DFT results

| Compound | System | Theory | Remark | Reaction enthalpy at 298 K [eV] |
|---|---|---|---|---|
| reaction Ru(cymene)(tmm)(g) + 28 H2O(g) → Ru(s) + 14 CO2(g) + 38 H2(g) | cymene: p-cymene, tmm: trimethylenemethane | ωB97M(2) with measured sublimation enthalpies | the same calculation in ωB97M-V missed its lab check | 11.69 |
| conversion of one MoF₆(g) with 6 Zn(C₂H₅)₂(g) to Mo(s), releasing 6 Zn(C₂H₅)F(g), 6 C₂H₄(g) and 3 H₂(g) | - | ωB97M-V with measured sublimation enthalpies | this method missed its lab check | 1.08 |
| reaction Rh(C2H4)2Cp(g) + 10 O2(g) → Rh(s) + 9 CO2(g) + 9/2 H2(g) + 2 H2O(g) | - | ωB97M-V with measured sublimation enthalpies | this method missed its lab check | -43.34 |
| the reaction Ir(CH2CHCHCH2)Cp(g) + 1/4 N2H4(g) → Ir(s) + CpH(g) + CH2CHCHCH2(g) + 1/4 N2(g) | - | ωB97M(2) with measured sublimation enthalpies | the same calculation in ωB97M-V missed its lab check | 0.34 |